DFT results

BiPt2Pr5 in I4/mcm / r²SCAN / density 9.17 g/cm³ / states at Fermi level 0.85 per eV per atom
Hf3Sc2N6 in C2/m / r²SCAN / density 8.50 g/cm³ / energy above competing phases 17 meV/atom / cohesive energy 7.05 eV/atom
Co2WTi3O in Fd-3m / r²SCAN / density 8.57 g/cm³ / cohesive energy 5.87 eV/atom / states at Fermi level 0.563 per eV per atom
Au2PtBa2 in C2/m / r²SCAN / density 10.05 g/cm³ / energy above competing phases 75 meV/atom / cohesive energy 4.09 eV/atom / states at Fermi level 0.39 per eV per atom
Ti2AsTe in P-6m2 / r²SCAN / density 6.16 g/cm³ / energy above competing phases 112 meV/atom / cohesive energy 4.48 eV/atom / states at Fermi level 0.85 per eV per atom
VAgCs2Se4 in Fddd / r2SCAN+rVV10 / density 4.64 g/cm³ / energy above competing phases -25 meV/atom / cohesive energy 3.61 eV/atom
Ni7MnO8 in Fm-3m / r2SCANh / density 6.69 g/cm³ / energy above competing phases 7 meV/atom
CrScBiO7 in P-3 / r2SCAN+rVV10 / density 4.90 g/cm³ / energy above competing phases 159 meV/atom / cohesive energy 4.99 eV/atom
Mg3Te2Se in Cmc21 / r2SCAN+rVV10 / density 3.67 g/cm³ / energy above competing phases 12 meV/atom / cohesive energy 3.35 eV/atom
Cd4TeSeS2 in I-42m / r2SCAN+rVV10 / density 5.33 g/cm³ / energy above competing phases 24 meV/atom / cohesive energy 2.76 eV/atom
NbGe2 in I4/mmm / r²SCAN / density 8.10 g/cm³ / energy above competing phases 85 meV/atom / cohesive energy 4.96 eV/atom / states at Fermi level 0.29 per eV per atom; vs measured: NbGe2 (CrSi2 type, P6222): density 8.295 g/cm³ (X-ray density)
vaterite LuBO3 in C2/c / r²SCAN / density 7.44 g/cm³ / energy above competing phases -42 meV/atom / cohesive energy 7.14 eV/atom; vs measured: LuBO3 (phase not stated): density 6.9 g/cm³